Calculated properties

[BEEF-vdW on rescaled rev-vdW-DF2 geometries] adsorbed P atom on CoSi2(110) with mixed Co–Si termination, P at 1.2 at./nm², strongest binding site (remark: the same calculation in rev-vdW-DF2 missed its lab check on pure metals): reaction energy ΔE of PH3(g) → P(ads) + 3/2 H2(g) (ΔE < 0 exothermic) = -0.97 eV
[r²SCAN+rVV10] unsupported (100) nanosheet comprising 6 cationic layers of orthorhombic Pbcn-Hf0.5Zr0.5O2, alternating Hf/Zr planes, 2 F substituting for each of 1 O per 30 Å² per side, indexed to a 4.9 × 5.7 × 5.2 Å cell (remark: not checked against measurements): mean effective coordination number CN_eff for cation plane 1 from the top surface and its counterpart from the bottom surface = 5.2, mean effective coordination number CN_eff for cation plane 2 from the top surface and its counterpart from the bottom surface = 5.9, mean effective coordination number CN_eff for cation plane 3 from the top surface and its counterpart from the bottom surface = 5.8
[r²SCAN] zinc-blende CdTe (space group F-43m), vacancy of Cd, net spin 0 μB at charge 0 and 1 μB at charge -1 (remark: the spin is unsure; one charge is never the lowest (negative U); this method missed its lab check): E(0/-) - E_VBM = 0.12 eV, E_CBM - E(0/-) = 1.05 eV
[r²SCAN+rVV10] OH-terminated α-cristobalite SiO2(101) with 4.9 single Si-OH groups per nm², gain peak (mostly the O-H stretch of hydrogen-bonded OH bonded to Si) in the infrared difference spectrum (after less before, reacting groups only, field normal to the surface, 20 cm-1 line width) of the step O-SiMe3* + ZrCl4 → O-ZrCl3* + SiMe3Cl (earlier: SiMe3(NMe2) binds at O-H and loses NMe2 as HNMe2), simulation cell of 1.6 nm² (remark: such values missed their lab check in r2SCAN+rVV10; the product may have lower forms): harmonic frequency = 3623 cm-1
[PBE0-D3(BJ)/SMD//B3LYP-D4] oxidation of the Si-C linkage of Si(OH)F2-CH2SiH3 (a SiC or SiCO cluster model) by H2O2 in aqueous solution, 3 extra explicit H2O, [etchant] = 1 M, multistep oxidation pathway (remark: this method missed its lab check): ΔG‡ at 25 °C (maximum rise in G from the reactants or any prior minimum) = 118.8 kJ/mol, log10 of the reaction rate per bond in 1/s from the Eyring equation at 25 °C with 1 M etchant = -8.0
[HSE06] theta-alumina, N(O)–Mg(Al) pair, lowest formation energy configuration for each q (remark: the pair may not be bound; not checked against measurements): ΔV_rel (q = -1, E_F = E_V) = 7.9 Å^3, Ω_rel for q = -1 with E_F at the conduction-band minimum = 0.6 Å^3
[HSE06 on r²SCAN geometries] amorphous oxide with a metal composition of In:Ga:Zn = 2:3:1, O atom (bonded to 2 In and 1 Ga; to 2 In and 2 Ga without the defect; 3.92 Å from the defect) at interstitial H (charge -1; as a hydroxyl; nearest metals Ga at 2.4 Å, Ga at 2.5 Å, In at 2.6 Å, Ga at 2.7 Å and In at 2.9 Å) (remark: such values missed their lab check; a learned potential made the glass; it may ionize in a larger cell; metals trap two of the electrons, and in HSE06 such forms are almost never as stable as charge +1): ¹⁷O quadrupole coupling constant (C_Q) = 3.74 MHz
[RPBE] Zn solute atom in the Σ9 (114)/[1-10] symmetric tilt GB of face-centred cubic Rh, one impurity atom per 1.23 nm² (remark: only its sign in r2SCAN was checked against measurements; the fracture surfaces are metastable): change in Griffith work of interfacial separation per solute atom (Rice-Wang, negative if embrittling), solute at the energetically preferred site on either fracture surface = -0.51 eV
[r²SCAN-D4/SMD//B3LYP-D4 with no outer waters] aqueous conversion of [Ta(C9H6NO)(OH)4] (distorted octahedral, singlet, ligand bound by 1 phenolic O and 1 ring N) to [Ta(C9H7NO)(OH)5] (octahedral, singlet, ligand bound by 1 phenolic O, protonated at ring N), balanced by liquid water; ligand, in any protonation state: 8-hydroxyquinolinate (remark: not checked against measurements): standard Gibbs energy change at 25 °C = 21.4 kJ/mol
[RPBE on r²SCAN geometries] HfC (space group Fm-3m), In migration by the vacancy mechanism, on Hf's site, paired with a vacancy of Hf, rich limits set by the pure elements or spontaneous vacancies, ignoring other compounds (remark: the same calculation in r2SCAN missed its lab check; a lower resting form isn't counted; a lower path may be missing; diffusion in real samples may be far faster): Hf-rich activation energy for diffusion via equilibrium vacancies = 10.54 eV, C-rich activation energy for diffusion via equilibrium vacancies = 9.42 eV
[r²SCAN with semicore states] amorphous oxide with a metal composition of In:Ga:Zn = 10:1:1, In atom (bonded to 6 O at 2.08 to 2.44 Å), non-defective cell, melt-quench realization 7 (remark: such values missed their lab check, which had only other elements; a learned potential made the glass): ¹¹⁵In quadrupolar coupling constant C_Q = -243 MHz
[r²SCAN + T-matrix and Boltzmann transport] 3C-SiC (space group F-43m), interstitial Pt, charge +2, no free-carrier scattering, 1e20 defects/cm³ (remark: this method missed its lab check on dopants that give free carriers; the defect's scattering is probably a little low): average phonon-defect scattering rate at 2 THz due to force-constant changes only = 0.29 ns⁻¹, average phonon-defect scattering rate at 3 THz due to force-constant changes only = 1.7 ns⁻¹, average phonon-defect scattering rate at 4 THz due to force-constant changes only = 6.7 ns⁻¹, average phonon-defect scattering rate at 6 THz due to force-constant changes only = 67 ns⁻¹, average phonon-defect scattering rate at 8 THz due to force-constant changes only = 190 ns⁻¹, average phonon-defect scattering rate at 12 THz due to force-constant changes only = 140 ns⁻¹
[rev-vdW-DF2] a bilayer of α-In2Se3-type In2S3 (fourfold side down) on α-In2Se3-type In2S3 (fourfold side up) in AcBbA AbBcA stacking, at -2% biaxial strain, sites lettered from the bottom, anions in capitals (remark: not checked against measurements; a layer's own planes slip at some shifts, so it may keep its form only by symmetry): total energy with respect to the AcBbA BcCaB configuration = 79.21 meV per unit cell, spacing of the atomic planes bounding the van der Waals gap = 3.689 Å
[r²SCAN on HSE06 geometries] wurtzite gallium nitride, point defect Re(Ga), charge +1, spin 1/2, about Cs symmetry, nucleus: Ga with 4 N at 1.94 to 1.98 Å, 3.28 Å from the atom with the most spin, mean of 2 alike (remark: the isotropic part lacks core polarization; in a test radical the isotropic part was over 25% off the all-electron value): ⁶⁹Ga isotropic hyperfine coupling = 42.2 MHz, ⁶⁹Ga anisotropic hyperfine parameter b (A∥ = a + 2b) = 3.48 MHz
[r²SCAN] amorphous GaZnO_x (Ga/Zn = 5/1), O atom (bonded to 3 Ga and 1 Zn; 3.25 Å from the defect) at an O vacancy holding two H (charge +2; as one H on metal and a hydroxyl; the missing O was bonded to 3 Ga; nearest metals Ga at 1.9 Å, Ga at 2.0 Å, Ga at 2.1 Å, Zn at 3.0 Å and Ga at 3.1 Å) (remark: such values missed their lab check; a learned potential made the glass): ¹⁷O quadrupole coupling constant (C_Q) = 2.88 MHz, EFG tensor asymmetry = 0.22
[r²SCAN with a full core hole] amorphous oxide with a metal composition of In:Ga:Zn = 3:2:1, O atom (of a hydroxyl; neighbours Zn at 2.08 Å (which has 4 O), In at 2.15 Å (6 O), In at 2.32 Å (6 O); H at 0.999 Å; 1.0 Å from the defect) at interstitial H (charge +1; as a hydroxyl; nearest metals In at 2.5 Å, Zn at 2.5 Å, Zn at 2.8 Å, In at 2.9 Å and In at 3.0 Å), spectrum broadened by 1 eV, photon energies calibrated using the experimental ZnO peak (remark: not checked against measurements; a learned potential made the glass): cross section at the 1st of 3 maxima in the O K-edge NEXAFS spectrum = 0.71 Mb, σ_abs at O K-edge peak 2 of 3 = 1.48 Mb, peak absorption cross section σ_peak at the oxygen K edge (3rd peak out of 3) = 0.46 Mb
[r²SCAN on HSE06 geometries] monoclinic zirconia, Sc(Zr)–Nb(Zr) pair, charge +1, spin 1/2, about C1 symmetry, nucleus: Zr with 7 O at 2.06 to 2.26 Å, 2.26 Å from the atom with the most spin (remark: a lower, rearranged state exists; the isotropic part lacks core polarization; in a test radical the isotropic part was over 25% off the all-electron value): b(⁹¹Zr) (axial hf coupling, A∥ = a + 2b) = 0.37 MHz
[r²SCAN with HSE06 band edges] ordered Mg0.25Zn0.75Se (space group P-43m), point defect Pd(i), chemically ordered alloy (remark: a lower state may be missing): lower limit of the stable charge states = 0.00 e
[r²SCAN+rVV10//rev-vdW-DF2] the reaction SiH2Cl2* → SiHCl2* + H* on Co/Si-terminated CoSi(100) precovered with 2.6 acac per nm², 1.56 nm² cell, acac: acetylacetonate (remark: the same calculation in rev-vdW-DF2 missed its lab check on clean surfaces' barriers; the slab's lower magnetic state isn't used): reverse reaction barrier with respect to separately adsorbed products = 0.84 eV
[r²SCAN] single B atom inserted into amorphous Ti60Ni40, in one cell, at the highest saddle of the easiest endless path, with nearby atoms Ni 1.90, Ni 1.92, Ti 2.19, Ti 2.31, Ti 2.40, Ti 2.41 Å away, without zero-point energy (remark: not checked against measurements; a site's energy may be too low, if the glass itself settled; a most stable site has a host atom moved to another place, and a lower one may have been missed; a learned potential made the glass): activation energy for diffusion = 1.68 eV
[r²SCAN with half a core hole] amorphous InZnO_x (In/Zn = 1/5), O atom (neighbours Zn at 1.96 Å (which has 4 O), Zn at 1.97 Å (4 O), Zn at 2.08 Å (4 O), Zn at 2.18 Å (3 O); 2.72 Å from the defect) at an O vacancy (charge 0; the missing O was bonded to 4 Zn; nearest metals Zn at 1.4 Å, Zn at 1.7 Å, Zn at 2.1 Å, Zn at 2.5 Å and Zn at 3.6 Å), spectrum broadened by 1 eV, photon energies calibrated using the experimental ZnO peak (remark: such values missed their lab check; a learned potential made the glass): O K-edge onset energy (σ = 0.25 Mb) = 531.46 eV, O K-edge absorption centroid position in the 528–548 eV window = 538.36 eV, energy of the 1st of 2 peaks in the oxygen K-edge X-ray absorption spectrum = 534.4 eV, O K-edge NEXAFS peak energy (2nd peak out of 2) = 542.3 eV
[RPBE] NH2 on an otherwise clean Re(0001) surface, molecularly adsorbed at 0.95 per nm² (remark: the same calculation in r2SCAN+rVV10 missed its lab check): adsorption energy (negative if bound) = -2.75 eV
[r²SCAN] amorphous In-Ga-Zn oxide (In:Ga:Zn = 1:3:2), H atom (neighbours Ga at 1.57 Å (which has 3 O), Zn at 1.93 Å (4 O); nearest O at 2.50 and 2.62 Å; H at 2.03 Å) at an O vacancy holding two H (charge 0; as two H on metals; the missing O was bonded to 2 Ga and 2 Zn; nearest metals Zn at 1.9 Å, Ga at 2.0 Å, Ga at 2.1 Å, Zn at 2.4 Å and Zn at 3.4 Å) (remark: such values missed their lab check, which had only other elements; a learned potential made the glass): ²H quadrupole coupling C_Q (eQV_zz/h) = 0.087 MHz, EFG tensor asymmetry = 0.09
[G0W0@ωB97X-D3(BJ)//ωB97X-D3(BJ)] gaseous NiCl(NH2), name: amidochloronickel (remark: not checked against measurements): binding energy of occupied level 7 counted down from the HOMO, degenerate levels counted once = 11.2 eV, binding energy of occupied level 8 counted down from the HOMO, degenerate levels counted once = 11.6 eV, binding energy of occupied level 9 counted down from the HOMO, degenerate levels counted once = 11.7 eV, binding energy of occupied level 10 counted down from the HOMO, degenerate levels counted once = 12.2 eV, binding energy of occupied level 11 counted down from the HOMO, degenerate levels counted once = 12.4 eV, binding energy of occupied level 12 counted down from the HOMO, degenerate levels counted once = 12.6 eV
[r²SCAN] Ga2O3 with an amorphous structure, O atom (bonded to 3 Ga; 2.99 Å from the defect) at interstitial H (charge +1; as a hydroxyl; nearest metals Ga at 2.3 Å, Ga at 2.3 Å, Ga at 2.5 Å, Ga at 2.5 Å and Ga at 3.1 Å) (remark: not checked against measurements; a learned potential made the glass; without the cell's charged background, about 0.2 eV higher per unit of positive charge; with the core hole its sign may differ): O 1s binding energy shift in the initial-state approximation, relative to the O mean in the pristine film = 0.40 eV, change in the atom's initial-state O 1s binding energy on introducing the defect = -0.05 eV
[rev-vdW-DF2] decomposition of SiH3Cl* into SiH3* and Cl* over Si-terminated C54 TiSi2(111) with CH3 preadsorbed at 10.3 × 10¹⁴ cm⁻², A = 1.36 nm² (remark: this method missed its lab check on clean surfaces' barriers; the surface itself rearranges; the layer rearranges into a lower form than its reference; the layer has a lower arrangement that the search missed; counts from the reactant's rearranged layer; the top may be too high, as its layer is in a higher form than the reactant's; may include a further rebuilding of the surface; the barrier may be too low, as DFT didn't follow the whole path): intrinsic activation energy of the surface step, from the adsorbed reactant = 2.45 eV
[HSE06 on r²SCAN geometries] amorphous GaZnO_x (Ga/Zn = 2/1), Ga atom (bonded to 4 O; 3.41 Å from the defect) at interstitial H (charge -1; as H on metal; nearest metals Ga at 1.6 Å, Ga at 3.3 Å, Ga at 3.4 Å, Ga at 3.5 Å and Ga at 3.5 Å) (remark: such values missed their lab check; a learned potential made the glass; usually not the lowest form at this charge): NQCC C_Q for Ga-71 = -25.8 MHz
[HSE06 on r²SCAN geometries] amorphous In-Zn oxide (In:Zn = 1:3), O atom (bonded to 1 In and 3 Zn; 2.99 Å from the defect) at an O vacancy holding one H (charge -1; as H on metal; the missing O was bonded to 1 In and 3 Zn; nearest metals In at 1.7 Å, Zn at 1.9 Å, Zn at 2.0 Å, Zn at 2.2 Å and Zn at 3.1 Å) (remark: such values missed their lab check; a learned potential made the glass; it may ionize in a larger cell; metals trap two of the electrons, and in HSE06 such forms are almost never as stable as charge +1): ¹⁷O quadrupole coupling constant (C_Q) = -2.18 MHz
[r²SCAN] Na-substituted ZnSe (F-43m, 1.56% Na occupancy on the Zn site, 3.4×10²⁰ cm⁻³), periodic dopants in charge state q = 0, undoped lattice parameters from r2SCAN, w/o SOC (remark: the same calculation in HSE06 missed its lab check): rigid-band blue shift of the absorption edge of the undoped host at the same hole density = 0.186 eV, m_opt (pristine host, rigid-band model, equal hole density) = 0.680 m_0, unscreened plasma frequency ħω_p (rigid-band model of the undoped host, same hole density) = 0.835 eV
[PBEsol (partly with r²SCAN force constants) + T-matrix and Boltzmann transport] ZnInGaO4 (space group R3m), Fe on Zn's site, ordered model, charge +1, 5 unpaired electrons, no free-carrier scattering, 1e20 defects/cm³ (remark: the same calculation in r2SCAN missed its lab check on dopants that give free carriers; the defect's scattering is probably a little low; leaves out scattering by the defect's spin or reorientation; the real, disordered material conducts heat much less well): κ_ph(300 K) along c = 16.3 W/m-K
[r²SCAN] amorphous GaZnO_x (Ga/Zn = 1/5), O atom (neighbours Ga at 1.88 Å (which has 4 O), Zn at 1.94 Å (4 O), Zn at 2.00 Å (4 O), Zn at 2.01 Å (4 O)), non-defective cell, melt-quench realization 7 (remark: not checked against measurements; a learned potential made the glass): O 1s binding energy shift in the initial-state approximation, relative to the O mean in the pristine film = 0.51 eV
[r²SCAN+rVV10 with HSE06 band edges] MgZnSe2 (space group P-4m2), Ni on Zn's site, an ordered alloy (remark: this method missed its lab check on levels): zero-phonon energy for hole capture at a centre of charge -1 = 2.29 eV, relaxation energy for hole capture in charge state -1 = 0.23 eV, average phonon energy for hole capture in charge state -1 = 32 meV, lower bound to the Huang-Rhys S factor for hole capture at a centre in charge state -1 = 7.1, classical hole capture barrier (q = -1) = 4.62 eV, 300 K emission peak width (FWHM) for capture of a VBM hole by the -1 charge state = 0.27 eV